Calculated properties

The (11-20) face of LaYS$_3$ [P3m1] (film 9.0 angstroms in thickness) was studied in SCAN (remark: doubtful: it includes the strain energy of another functional's geometry), where its surface energy equals 0.65 J/m².
Within PBE, the (110) face of B2 CoSi (film 7.9 angstroms in thickness) is found to have a surface energy of 0.91 J/m².
Measurements on TiC (Fm-3m) find a mean surface energy of 1.19 J/m² (polycrystal). The (110) surface of rock-salt TiC [Fm-3m] (9.2 Å film) was studied in LDA (remark: doubtful: it includes the strain energy of another functional's geometry), where its surface energy equals 4.08 J/m².
The (010) face of ZrHfO$_4$ [P2$_1$/m] (film 3.4 angstroms in thickness) was studied in PBEsol, where its surface energy equals 1.07 J/m².
The (11-20) surface of HfZrCN [R3m] (8.2 Å film) was studied in PBEsol (remark: doubtful: it includes the strain energy of another functional's geometry), where its surface energy equals 3.41 J/m².
Within LDA, the (11-20) face of Ga$_4$AlAs$_5$ [Cm] (film 6.0 angstroms in thickness) (remark: doubtful: it includes the strain energy of another functional's geometry) is found to have a surface energy of 0.89 J/m².
Within PET-OMat-S (machine-learned potential), the (110) surface of Sc3InN4 [P4/mmm] (9.0 Å film) is found to have a surface energy of 0.98 J/m².
Within PBEsol, the (001) face of rock-salt ScN [Fm-3m] (film 8.9 angstroms in thickness) is found to have a surface energy of 1.35 J/m².
Within RPBE, the (11-20) face of In$_2$PSb [R3m] (film 4.4 angstroms in thickness) (remark: doubtful: it includes the strain energy of another functional's geometry) is found to have a surface energy of 0.22 J/m².
The (111) face of L12 MnPt$_3$ (film 9.1 angstroms in thickness) was studied in r2SCAN (remark: doubtful: it includes the strain energy of another functional's geometry), where its surface energy equals 1.80 J/m².
As measured, SrF2 (fluorite, Fm-3m) has a surface energy of 0.42 J/m² (controlled cleavage). The (311) face of cubic SrF$_2$ (film 8.8 angstroms in thickness) was studied in PBEsol, where its surface energy equals 1.07 J/m².
Within PBEsol, the (100) face of Mn$_2$CoNiP$_2$ [Pmn2$_1$] (film 5.1 angstroms in thickness) is found to have a surface energy of 2.30 J/m².
Within PET-OMAD-S (machine-learned potential), the (11-20) face of CdZn$_3$O$_4$ [P3m1] (film 8.4 angstroms in thickness) is found to have a surface energy of 0.85 J/m².
The (11-20) surface of YAuGe [P63mc] (6.7 Å film) was studied in PBE, where its surface energy equals 1.24 J/m².
The (001) surface of B20 RuGe [P213] (9.7 Å film) was studied in PBE (remark: doubtful: it includes the strain energy of another functional's geometry), where its surface energy equals 1.58 J/m².
Within LAK, the (11-20) face of In$_2$GaAl$_2$P$_5$ [R3m] (film 8.0 angstroms in thickness) (remark: doubtful: it includes the strain energy of another functional's geometry) is found to have a surface energy of 0.82 J/m².